DFT results

WC predicts that MnNi3Al4 (P4/mmm) has a net moment of 0.24 μB/atom. LDA predicts that an ultrathin sheet of PtNiSe₂ (bilayer, one layer rotated by 180°, Se directly above Pt) has a calculated band gap of 0.00 eV.